Simulation summary

PBEsol predicts that GdLaPt4 in #216 has a lattice constant a of 7.682 angstrom, a density of 15.77 g/cc and an average nearest-neighbour interatomic distance of 2.867 angstrom.